Simulation summary

HSEsol run on In2Ga2As3Sb (Cm), (010) surface, 4.2 Å film finished: CBM depth below vacuum = 3.49 eV
r²SCAN run on monoclinic GaIn2P2As(010) surface (Cm), 4.1 Å thick layer finished: CBM depth below vacuum = 3.51 eV
r2SCAN+SOC run on hexagonal PdLaP(11-20) surface (P6_3/mmc), 8.5 Å thick layer finished: CBM depth below vacuum = 3.05 eV
rev-vdW-DF2 run on hexagonal BN, sheet, 1 layer thick finished: CBM depth below vacuum = 1.68 eV [expt.: BN (cubic, F-43m): electron affinity = -0.3 eV]
HSE12 run on tetragonal Y2O2BrI (P4mm), sheet, 1 layer thick (remark: doubtful) finished: CBM depth below vacuum = 2.17 eV
GGA-PBEsol run on CaPtH4 (Immm), (100) surface, 5.8 Å film finished: CBM depth below vacuum = 3.54 eV
SG4 run on orthorhombic CdCa2Sb2(010) surface (Pnma), 9.2 Å thick layer finished: CBM depth below vacuum = 3.25 eV
HSE run on In8TeS2Se5, neutral antisite Se on the S sublattice (SeS) (site 2 of 2) in a sheet, 32 atoms per supercell (remark: doubtful) finished: CBM depth below vacuum = 4.04 eV
SCAN+rVV10 run on GaNiO3, (001) film, t_film ≈ 9 Å, surface ∥ parent {0001}_hex, Sc replacing the outermost Ga finished: CBM depth below vacuum = 6.34 eV
r2SCAN+D3(BJ) run on triclinic Bi2MgF12 (P-1), sheet, 1 layer thick finished: CBM depth below vacuum = 7.56 eV
rVV10 run on monoclinic GaBNP (C2/m), sheet, 3L finished: CBM depth below vacuum = 4.06 eV
DFT-LDA run on rhombohedral CdCl2 (R-3m), sheet, 5L finished: CBM depth below vacuum = 4.26 eV
MVS run on half-Heusler RuVSb(110) surface (F-43m), 8.4 Å thick layer finished: CBM depth below vacuum = 4.37 eV
HISS run on trigonal Ta2SrO6(11-20) surface (P-31m), 7.9 Å thick layer finished: CBM depth below vacuum = 2.60 eV
r²SCAN run on orthorhombic ordered Sn0.25Ge0.75(110) surface (Pmm2), slab thickness 10.6 Å, H-passivated finished: CBM depth below vacuum = 3.58 eV
GGA-PBEsol run on rhombohedral BiLaCa2O6(11-20) surface (R-3), 9.0 Å thick layer finished: CBM depth below vacuum = 4.04 eV
r2SCAN+rVV10 run on Pb2RuBiO6 (P21/c), (001) surface, 4.2 Å film (remark: not the ground state) finished: CBM depth below vacuum = 4.26 eV
DFT-LDA run on monoclinic PbGeI4 (C2/m), sheet, 4L finished: CBM depth below vacuum = 4.29 eV
r2SCAN+D3(BJ)-ATM run on AlBAs2 (P-4m2), (100) surface, 16.4 Å film finished: CBM depth below vacuum = 4.49 eV
HSE12s run on trigonal KAsSeO6(11-20) surface (P312), 4.8 Å thick layer finished: CBM depth below vacuum = 3.07 eV
PBEsol+D3 run on CuHg2InSe4 (Cm), (010) surface, 10.5 Å film finished: CBM depth below vacuum = 4.29 eV
GGA-PBEsol run on AgHS (Ama2), (110) surface, 4.3 Å film finished: CBM depth below vacuum = 2.78 eV
r²SCAN run on NbW2AlN4 (P3m1), (11-20) surface, 4.5 Å film finished: CBM depth below vacuum = 3.30 eV
r2SCAN+SOC run on monoclinic ZrHf2S4Te2 (C2/m), sheet, 2L finished: CBM depth below vacuum = 4.97 eV
DFT-LDA run on orthorhombic Ag5SrSe4(100) surface (Immm), 8.4 Å thick layer finished: CBM depth below vacuum = 4.35 eV
GGA-PBEsol run on tetragonal Rb2TeBr6(101) surface (I4/m), 18.6 Å thick layer finished: CBM depth below vacuum = 4.05 eV
rev-vdW-DF2 run on monoclinic At2Br (C2), sheet, 2L finished: CBM depth below vacuum = 5.13 eV
r²SCAN run on Rb2PBr5, (100) film, ~12 Å thick, indexed on the ordered crystal's axes, outermost Br replaced by I finished: CBM depth below vacuum = 3.49 eV
HSEsol run on beta-PbO2 (P42/mnm), (110) surface, 7.1 Å film finished: CBM depth below vacuum = 7.48 eV
GGA-PBEsol run on AlCl3, sheet finished: CBM depth below vacuum = 2.35 eV
rVV10 run on monoclinic SnPdSe4 (C2/m), sheet, 1 layer thick finished: CBM depth below vacuum = 5.27 eV
GGA-PBEsol run on monoclinic Ag5F3Br2(100) surface (C2/m), 10.3 Å thick layer finished: CBM depth below vacuum = 5.57 eV